compound & space group & case & theory & average volume per atom [Å³/atom] \\
\hline
Zr$_{6}$NiSn$_{2}$ & No. 189 & spin-unpolarized & r2SCAN & 21.5 \\